We ran RPBE on rescaled rev-vdW-DF2 geometries on Mo_Si defect 0.5 Å beneath the Si/Ti-terminated (131) surface of C54 TiSi₂ (indexed with a < b < c) (remark: the same calculation in rev-vdW-DF2 missed its lab check on pure metals) and found that its substitution energy E_sub (Mo on the Si site, elemental solid reference states) is 0.75 eV and its energy change on moving the impurity to this site from an equivalent site 4.6 Å below the surface is -0.90 eV.
We ran RPBE on rescaled rev-vdW-DF2 geometries on a single Mg-for-Ti substitution 0.8 Å under the mixed Si–Ti termination of TiSi(210) (axes labelled so that b < c < a) (remark: the same calculation in rev-vdW-DF2 missed its lab check on pure metals) and found that its substitution energy E_sub (Mg on the Ti site, elemental solid reference states) is 1.40 eV and its energy change on moving the impurity to this site from an equivalent site 5.1 Å below the surface is -0.86 eV.
We ran RPBE on rescaled rev-vdW-DF2 geometries on one gallium atom incorporated substitutionally on the silicon sublattice of tetragonal MoSi₂ at 2.3 Å below the Mo/Si-terminated (110) surface (remark: the same calculation in rev-vdW-DF2 missed its lab check on pure metals) and found that its substitution energy of Ga for Si (Ga referenced to gas-phase GaH₃ minus 3/2 H₂, Si to solid Si) is -0.38 eV and its energy change on moving the impurity to this site from an equivalent site 4.5 Å below the surface is 0.10 eV.
We ran r2SCAN+rVV10 on rescaled rev-vdW-DF2 geometries on substitutional Mg replacing one N atom in the outermost plane of the N-terminated ε-TaN(101̄1) surface (Mg moves off-site on relaxation) (remark: the same calculation in rev-vdW-DF2 missed its lab check on pure metals) and found that its substitution energy of Mg for N, Mg from solid Mg, N returned to gaseous NH₃ minus 3/2 H₂ is 1.91 eV.
We ran RPBE on rescaled rev-vdW-DF2 geometries on one H atom filling a single Co vacancy 3.0 Å beneath the Co/Si-terminated (100) facet of CoSi (H at the side of the vacancy, vacancy formation included) (remark: the same calculation in rev-vdW-DF2 missed its lab check on pure metals; the clean slab may be magnetic) and found that its E_subst(H_Co) relative to ½ H₂(g) and ferromagnetic Co(s) is 1.81 eV.